Calculated properties

At the r2SCAN meta-GGA level, Al4CoNiPt2 (#107) shows a density of states within about 0.2 eV of the Fermi energy of 0.348 states/eV per atom, a spin polarization ratio near the Fermi energy of 5.79 % and a largest atomic spin magnetic moment of 1.110 Bohr magnetons.
At the DFT (PBE) level, C3Hf2Si (#8) shows a density of states within about 0.2 eV of the Fermi energy of 0.339 states/eV per atom.